Calculated properties

Compound & Symmetry & Case & Method & Remark & Result \\
\hline
SiC & P3m1 & interstitial Li & DFT-HSE06 & - & (+/0) thermodynamic transition level above the valence band edge 2.58 eV; (+/0) thermodynamic transition level below the conduction band edge 0.05 eV \\
monoclinic HfO2 & P21/c & Al on Hf's site & r2SCAN with HSE06 band edges & - & no-phonon line energy for electron trapping by the defect in charge state 0 4.53 eV; structural relaxation energy after a defect of charge 0 captures an electron 1.26 eV; average phonon energy for electron capture in charge state 0 50 meV; lower bound on the HR factor for electron capture at charge 0 25.3; classical nonradiative multiphonon (NMP) barrier for electron capture in charge state 0 2.12 eV; PL band maximum ħω_max for radiative capture of a CBM electron in charge state 0 3.27 eV \\
Cd3(AsO4)2 & P21/c & F on O's site, site 4e at 0.12 0.56 0.11, in the growth that favours it most & r2SCAN with HSE06 band edges & - & defect formation energy at the valence band maximum (q = +1) -1.71 eV; defect formation energy at the valence band maximum (q = -1) 4.11 eV \\
Mn3NaCl8 & C2/m, No. 12 & - & r2SCAN+U+rVV10 & - & nearest-neighbour Mn–Cl distance 2.33 Å; nearest-neighbour Na–Cl distance 2.66 Å \\
alpha-Ga4GeO8 & C2/m, No. 12 & Ga_{Ge}, at the chemical potential limit most favorable to the defect & r2SCAN with HSE06 band edges & further charges may be stable & energy of defect formation with the Fermi level at the gap centre 0.94 eV \\
MoLa6O12 & R-3, No. 148 & Ce_{La}, at the chemical potential limit most favorable to the defect & r2SCAN with HSE06 band edges & further charges may be stable & energy of defect formation with the Fermi level at the gap centre -0.70 eV \\
ZrxHf1−xO2 (x = 0.75) & P21/c, No. 14 & disordered solid solution & DFT-HSE06 & - & computed energy gap 5.27 eV \\
YAP (yttrium monoaluminate) & - & Mg_{Y} & DFT-HSE06 & - & (+/-) thermodynamic transition level above the valence band edge 0.84 eV; (+/-) thermodynamic transition level below the conduction band edge 6.59 eV \\
Sc2S3 & Fddd & Cl on S's site, site 16e at 0.37 0.12 0.12 & r2SCAN with HSE06 band edges & further charges may be stable & (+/0) thermodynamic transition level above the valence band edge 1.97 eV; (+/0) thermodynamic transition level below the conduction band edge 0.02 eV \\
Al6Ba2O11 & Pnnm, No. 58 & (010) surface plane, Ba termination above 2 O, from the bulk band edges & DFT-r2SCAN & - & electron affinity (EA) -1.04 eV \\
delta-germanium disulphide & - & Va_{S}, 16d site (0, 0.25, 0.01) & r2SCAN+rVV10 with HSE06 band edges & further charges may be stable & emission FWHM at 300 K for hole capture in charge state -1 0.38 eV \\
Cd4TeSeS2 & I-42m & Pr on Cd's site, in the growth that favours it most & r2SCAN+rVV10 with HSE06 band edges & - & defect formation energy at the valence band maximum (q = +1) 0.05 eV; defect formation energy at the valence band maximum (q = 0) 1.62 eV \\
CaTiF5 & C2/c & (110) surface, ending in F over F and Ca, from the bulk band edges & r2SCAN+U & - & ionization potential 5.07 eV \\
Al8Cu4Er & I4/mmm, No. 139 & (110) surface plane, half a layer of ErCu2 termination above 2 Al & DFT-r2SCAN & - & E_surf 1.51 J m⁻² \\
Ba4P2O & I4/mmm, No. 139 & (001) surface plane, Ba termination above P & r2SCAN+rVV10 & - & outward relaxation of surface Ba atoms relative to the slab center 0.03 Å \\
(GaxY1−x)2O3 (x = 0.75) & C2/m, No. 12 & disordered solid solution & DFT-r2SCAN & The cell didn't keep the structure that is given, since its atoms lie 0.33 Å (rms) from their sites, so its values are those of a distorted form & formation enthalpy -2.44 eV/atom \\